Calculated properties

We ran r²SCAN on a neutral P(Ga) center (site 3 of 4) in Ga2 N1 P1 [Cm, #8] (vs. pure elements, 32 atoms/cell) (remark: doubtful) and found that its defect formation energy is 2.1 eV. When a neutral He(i) center in N6 Ta1 Ti5 [C2/m, #12] (vs. pure elements, 36 atoms/cell) is calculated with HSE (remark: doubtful: it includes the strain energy of another functional's geometry), the defect formation energy is 5.0 eV. When a neutral Co vacancy (next to 6 Co, 7 Ga and 1 Ge) in Co6Ga5Ge [Cmmm] (36-atom cell, from the pure elements) is calculated with SevenNet-l3i5 (machine-learned potential), the defect formation energy is 0.2 eV. We ran r²SCAN on a neutral V(Si) center (site 8 of 8) in C1 Ge1 Si2 [Pm, #6] (vs. pure elements, 32 atoms/cell) (remark: doubtful) and found that its defect formation energy is 1.6 eV. We ran r²SCAN on a neutral V(Al) center (site 3 of 6) in Al6 As1 Ga1 P6 [R3m, #160] (vs. pure elements, 42 atoms/cell) and found that its defect formation energy is 5.4 eV. We ran SevenNet-0 (machine-learned potential) on a neutral V(Ti) center in Al1 Nb2 Ru4 Ti1 [R-3m, #166] (vs. pure elements, 32 atoms/cell) and found that its defect formation energy is 3.0 eV. We ran r²SCAN on a neutral V(Fe) center in Fe1 Ta3 W2 [P4/mmm, #123] (vs. pure elements, 24 atoms/cell) and found that its defect formation energy is 2.3 eV. We ran GGA-PBEsol on a neutral Cu vacancy (next to 10 Cu) in CaCu11Si [P-1] (26-atom cell, from the pure elements) and found that its defect formation energy is 1.2 eV. We ran MACE-MPA-0 (machine-learned potential) on a neutral Mo vacancy (next to 1 V and 7 W) in VW5Mo6 [Immm] (24-atom cell, from the pure elements) and found that its defect formation energy is 3.6 eV. When a neutral H(i) center in C1 N1 Nb2 [P3m1, #156] (vs. pure elements, 32 atoms/cell) is calculated with PET-OMat-S (machine-learned potential), the defect formation energy is 1.3 eV. We ran r²SCAN+D4 on a neutral K(Na) center in K1 Li2 Na1 S2 [P4mm, #99] (vs. pure elements, 24 atoms/cell) and found that its defect formation energy is -0.2 eV. When a neutral V(Sb) center in Cs2 Sb2 Ti1 [Ibam, #72] (vs. pure elements, 30 atoms/cell) is calculated with GGA-PBEsol, the defect formation energy is 2.6 eV. We ran MACE-MPA-0+D3(BJ) (machine-learned potential) on a neutral In-on-P antisite in In3GaPAs3 [P1] (32-atom cell, from the pure elements) and found that its defect formation energy is 1.7 eV. When a neutral V(Zn) center (site 1 of 2) in Cd2 Mg1 O4 Zn1 [Cm, #8] (vs. pure elements, 32 atoms/cell) is calculated with HSE (remark: doubtful: it includes the strain energy of another functional's geometry), the defect formation energy is 6.6 eV. When a neutral V(Mo) center (site 1 of 2) in Mo3 N5 Nb2 [P-6m2, #187] (vs. pure elements, 40 atoms/cell) is calculated with r²SCAN, the defect formation energy is -0.2 eV. We ran HSE on a neutral Sn vacancy in CaZnSn [F-43m] (24-atom cell, from the pure elements) (remark: doubtful: it includes the strain energy of another functional's geometry) and found that its defect formation energy is 2.8 eV.